Computed values

We ran r2SCAN+D3(BJ)-ATM on HfPt2S6 in C2/m (remark: doubtful: it includes the strain energy of another functional's geometry) and found that its ΔE_f is -0.93 eV atom⁻¹.
When half-Heusler TiPtGe in F4̄3m (+1.6% biaxial strain in the (001) plane) is calculated with WC (remark: doubtful), the conduction-band effective mass is 0.52 m_e.
We ran PBE+D3(BJ) on the silver gold chloride AgAuCl₂ in P3m1 and found that its ΔE_f is -0.12 eV atom⁻¹.
We ran AM05 on the calcium gold nitride Ca₂AuN in Fm3̄m (at 2.5 GPa) (remark: doubtful: the gap is so narrow that the bands may be inverted) and found that its hole conductivity effective mass (directional harmonic mean) is 0.232 m_e.